DFT results

formula	symmetry	method	cell volume per atom [Å³ per atom]
MoTa8W3	#71	SG4	16.9
Ga6AlP3Bi4	R3m	PET-OMAD-S (machine-learned potential)	26.3